First-principles data

| formula | symmetry | method | lowest optical phonon at the zone centre (negative if imaginary) [cm⁻¹] |
|---|---|---|---|
| MgCd3S2Se2 | No. 160 | r2SCAN | 29.51 |